First-principles data

delta-HfN, (100) surface by DFT-r2SCAN -> E_ad (intact H2O, r2SCAN) -0.84 eV